Crystal	Symmetry	System	Method	Lowest ω_opt(Γ) (< 0 if imaginary) [cm-1]
low quartz (silica)	-	-	non-SCC DFTB (tight binding)	110.8
bismuth telluride	-	atomically thin sheet	PW91	36.75
ordered Cd0.5Zn0.5Te	P3m1	-	r²SCAN	34.37
ordered AlP0.25As0.5Sb0.25	P3m1	on the lattice of Ga4PAs2Sb	GGA-PBEsol	43.30
NbVN2	Pmm2	+1.6% biaxial strain in the (001) plane	SevenNet-l3i5 (machine-learned potential)	-101.5
TiAlN2	P4/mmm	-	MACE-MPA-0 (machine-learned potential)	200.6
CdHgAsCl	P3m1	-	MACE-MPA-0 (machine-learned potential)	-27.18
YScInN3	I4mm	+2% biaxial strain in the (100) plane	PET-OMAD-S (machine-learned potential)	98.58